Simulation summary

crystal	space group	theory	remark	energy of mixing from RbCsAu4P2 and RbCsAu4As2 in the I-4m2 structure [meV/atom]
orthorhombic RbCsAu4AsP	F222	revPBE0	doubtful: it includes the strain energy of another functional's geometry	0.435